1. Ge3N4 in No. 62: DFT-HSE06 calculated energy band gap 3.0 eV
2. Ru3Si in No. 123: DFT-r2SCAN heat of formation -0.2 eV atom⁻¹
3. ZrTiCr2Ge2 in No. 129, (001) slab: DFT-r2SCAN specific surface energy 1.6 J/m²
4. Nb2Mn3Be in No. 194, double counting: fixed, bands: pbesol, kelvin: 600: PBEsol+DMFT at 600 K with a fixed double counting magnetic-ion PDOS normalized to the total DOS at the poorer DMFT gap edge (0 when the gap is absent or determined by a wide band) 0.00 %